First-principles data

Q: What does PBEsol ΔSCF on r2SCAN+rVV10 geometries give for a surface Al atom (bonded to 3 O and F, and to F of the adsorbate; 3.2 Å below the adsorbate-free surface's top heavy atom) beside reacted XeF2 (split into Xe (with no bond to the surface) and 2 × F (on Al)) on amorphous Al2O3 with 7.2 F per nm² (coverage 0.90 per nm²) (remark: its lab check passed, but had no case like this; one small patch, and a learned potential made the glass; the surface is metastable, as it has a lower form; its calibration, in a metal, may not carry over; other products may be lower)?
A: The core-level Al 2p3/2 binding energy (from the vacuum level of the adsorbate-free surface, calibrated to one measured line) is 81.85 eV.

Q: What does RPBE ΔSCF on r2SCAN+rVV10 geometries give for a surface Al atom (bonded to 6 Ni and 2 Al, and to Cl of the adsorbate; 0.2 Å above the adsorbate-free surface's top heavy atom) beside intact adsorbed AlMe2Cl on clean NiAl(110) (surface coverage 1.08 nm⁻²) (remark: its lab check passed, but had no case like this; its calibration, in a metal, may not carry over)?
A: The core-level Al 2p3/2 binding energy (from the Fermi level, calibrated to one measured line) is 72.91 eV.

Task: estimate the r2SCAN ΔSCF on r2SCAN+rVV10 geometries result for a surface Al atom (bonded to 6 Ru and Al, and to N and Si of the adsorbate; 0.2 Å above the adsorbate-free surface's top heavy atom) beside reacted SiH3(NEt2) (split into C4H11NSi (on Al and Ru) and 2 × H (on Ru)) on clean RuAl(110) (surface coverage 1.00 nm⁻²) (remark: its lab check passed, but had no case like this; its calibration, in a metal, may not carry over; other products may be lower).
Answer: core-level Al 2p3/2 binding energy (from the Fermi level, calibrated to one measured line) 72.27 eV

Q: What does r2SCAN ΔSCF on r2SCAN+rVV10 geometries give for a surface Al atom (bonded to 3 N, and to Cl of the adsorbate; 0.1 Å below the adsorbate-free surface's top heavy atom) beside reacted SiCl4 (split into Cl3Si (on Al and N) and Cl (on Al)) on bare AlN(10-10) (coverage 1.08 per nm²) (remark: its lab check passed, but had no case like this; its calibration, in a metal, may not carry over; other products may be lower)?
A: The core-level Al 2p3/2 binding energy (from the vacuum level of the adsorbate-free surface, calibrated to one measured line) is 77.97 eV.